Computed values

## InGaZnO₄ quenched into the amorphous state at 3 K ps⁻¹, Zn atom (bonded to 4 O at 1.88 to 2.23 Å), defect-free, quenched sample 8
r2SCAN with semicore states results
remark: such values missed their lab check; a learned potential made the glass
zinc-67 quadrupolar coupling C_Q: 31.9 MHz